Simulation summary

* SrIn6Ga2 intermetallic (P4/mmm), neutral C interstitial defect (C_i), 36-atom cell, chemical potentials of the pure elements: PET-OMat-S (machine-learned potential) (remark: doubtful: it relaxed to a cell whose proportions differ from the given one's by over 8%) defect formation energy 2.50 eV
* Mo2Se2Te4V (P3m1), neutral Se-on-Te antisite (Se_Te) (site 1 of 4), 36-atom cell, chemical potentials of the pure elements: rMS-RPBEl (remark: doubtful: it includes the strain energy of another functional's geometry) defect formation energy -0.46 eV
* Pt3NiCuAl7 (Amm2), neutral Pt vacancy (next to 7 Al and 1 Ni), 24-atom cell, from the pure elements: mBEEF (remark: doubtful: it includes the strain energy of another functional's geometry) defect formation energy 3.99 eV
* niobium molybdenum sulfide (Nb4MoS10) (R3m), neutral S vacancy (V_S) (site 5 of 10), 45-atom cell, chemical potentials of the pure elements: rVV10 defect formation energy 2.47 eV
* Fe3CoNi8 intermetallic (Cmmm), neutral Fe vacancy (V_Fe) (next to 1 Co and 11 Ni), 24-atom cell, chemical potentials of the pure elements: PBEsol defect formation energy 1.93 eV
* ordered SnSe0.25Te0.75 (P2/c), neutral Te-on-Se antisite (Te_Se), 32-atom cell, chemical potentials of the pure elements: HSE06 (remark: doubtful: it includes the strain energy of another functional's geometry) defect formation energy 0.07 eV
* barium titanium molybdenum oxide (Ba3Ti2MoO9) (P-3m1), neutral Ti vacancy (V_Ti), 30-atom cell, chemical potentials of the pure elements: r2SCAN defect formation energy 6.04 eV
* ZrBi intermetallic (P213), neutral native Zr interstitial (Zr_i), 32-atom supercell, Zr-rich conditions: LDA defect formation energy 4.33 eV
* Cd3S2Se2Zn (Cmm2), neutral Zn-on-Cd antisite (Zn_Cd) (site 1 of 2), 32-atom cell, chemical potentials of the pure elements: AM05 defect formation energy -0.18 eV
* S3Se4Sn4Te (R3m), neutral Te-on-Sn antisite (Te_Sn) (next to 3 S and 3 Se), 24-atom cell, chemical potentials of the pure elements: r2SCAN defect formation energy 1.58 eV
* calcium magnesium palladium antimonide (Ca2MgPd4Sb3) (P-4m2), neutral Ca-on-Sb antisite (Ca_Sb) (5-fold site), 30-atom cell, chemical potentials of the pure elements: r2SCAN+SOC (remark: doubtful: it includes the strain energy of another functional's geometry) defect formation energy 1.18 eV
* Fr2NaTlCl6 (Fm-3m), neutral Na-on-Tl antisite, 40-atom cell, from the pure elements: HSE06 (remark: doubtful: it includes the strain energy of another functional's geometry) defect formation energy 2.80 eV
* VMo7 intermetallic (R-3m), neutral vanadium vacancy (Vac_V), 32-atom supercell, V-rich conditions: r2SCAN+SOC (remark: doubtful: it includes the strain energy of another functional's geometry) defect formation energy 3.76 eV
* MnRuFeAl (R3m), neutral Fe vacancy, 32-atom cell, from the pure elements: PBEsol defect formation energy 2.02 eV
* N4OTi8 (P-4m2), neutral Ti vacancy (V_Ti) (next to 3 N), 26-atom cell, chemical potentials of the pure elements: r2SCAN defect formation energy 3.00 eV
* TbCuSi (P63/mmc), neutral Tb vacancy, 24-atom cell, from the pure elements: PET-OMat-S (machine-learned potential) defect formation energy 4.10 eV